First-principles data

Formula & Space group & Functional & Mean density of states in a window of roughly ±0.2 eV centred on E_F [states/eV per atom] & Average v_F [10⁵ m/s] & Spin polarization P close to the Fermi level [%] & Maximum local spin moment [μ_B] \\
\hline
W-Mo-Co compound WMoCo & #156 & LDA & 1.077 & 3.607 & 6.84 & 0.845 \\